[DFT (LDA)] CdSb in Pbca, No. 61, (0 1 0) face, 12.4 Å slab: VBM depth below vacuum = 4.6 eV
[DFT-r2SCAN] wurtzite Si0.5Ge0.5, (10-10) face, H-terminated 6.8 Å slab: EA = 3.4 eV